Computed values

crystal	symmetry	case	method	remark	top zone-centre optical mode [cm^-1]
Ru5Pb3	Cmmm	-	PET-OMat-S (machine-learned potential)	without LO-TO splitting	182
RbBrF<sub>2</sub>	P6<sub>3</sub>/mmc, no. 194	ε<sub>biax</sub> = +2% in the (0001) plane	DFT-HSE06	without LO-TO splitting	511
Si<sub>4</sub>GeSn<sub>3</sub>	Pmm2, no. 25	-	PET-OMAD-S (machine-learned potential)	without LO-TO splitting	432
CaMgAl	P-62m, no. 189	-	PET-OMat-S (machine-learned potential)	without LO-TO splitting	252
In<sub>3</sub>TiAl<sub>2</sub>Sb<sub>6</sub>	Pmm2, no. 25	-	SevenNet-0 (machine-learned potential)	without LO-TO splitting	276
Ca<sub>3</sub>GaN<sub>3</sub>	P4/mmm, no. 123	-	DFT-HSE06	without LO-TO splitting	849
Pb<sub>6</sub>S<sub>3</sub>Se<sub>2</sub>Te	C2/m, no. 12	-	PET-MAD-S 1.6 (machine-learned potential)	without LO-TO splitting	183
Mg<sub>2</sub>La<sub>2</sub>Pd	I4/mmm, no. 139	at the lattice parameters of Mg<sub>2</sub>Sc<sub>2</sub>Pd	PET-OMAD-S (machine-learned potential)	without LO-TO splitting	311